Simulation summary

DFT (PBEsol) run on zinc-blende ZnS (F-43m), -3.6% biaxial strain in the (001) plane finished: lowest zone-center optical phonon frequency (negative if imaginary) = 287.6 1/cm
PET-OMat-S (machine-learned potential) run on ordered Ta2.5Nb0.5CN2 (Cm, #8), -1.5% uniaxial strain along [001] finished: energy difference ΔE with respect to the unstrained lattice = 3.245 meV per atom, uniaxial stress (tension positive) = -5.874 GPa
r2SCAN+SOC run on YSc2InN4 (I4/mmm, #139), on the lattice of YSc2GaN4 finished: me* = 0.35 mₑ
MACE-MPA-0 (machine-learned potential) run on TaMnFe4 (P-6m2) (remark: without LO-TO splitting) finished: highest optical phonon frequency at Γ = 294 1/cm
DFT (PBEsol) run on titanium dioxide (Pnma, #62), +0.75% shear strain between [100] and [001] (remark: without LO-TO splitting) finished: highest optical phonon frequency at Γ = 1002 1/cm [experimental value: unstrained TiO2 (rutile, P42/mnm): highest zone-centre phonon 826 cm⁻¹ (B2g, highest Raman-active mode)]
HSE06@PBE run on bixbyite indium oxide finished: computed bandgap energy = 2.5 eV [experimental value: band gap 2.62 eV (single crystal, indirect forbidden, optical absorption)]
DFT-LDA run on Pt2AuAg (P2/m, #10) finished: density of states within about 0.2 eV of the Fermi energy = 0.472 states/eV per atom
r2SCAN meta-GGA run on ordered Li3OCl0.5Br0.5 (P4/mmm, #123), -2% biaxial strain in the (001) plane finished: atomic volume = 12 Å³/atom
PET-MAD-S 1.6 (machine-learned potential) run on α-gallium nitride, -2% biaxial strain in the (0001) plane finished: lowest zone-center optical phonon frequency (negative if imaginary) = 139.0 1/cm
DFT (PBE) run on ordered Ga0.5Al0.5P (Cm, #8), +3% biaxial strain in the (010) plane finished: longest Ga–X distance (X = first-shell neighbor) = 2.454 Å, strain along the (010) plane normal = -1.460 %
rev-vdW-DF2 run on rhombohedral molybdenum disulfide finished: computed bandgap energy = 0.9 eV
DFT (PBE) run on Al8N5P3 (P3m1, #156) finished: density of states within about 0.4 eV of the Fermi energy = 0.055 states/eV per atom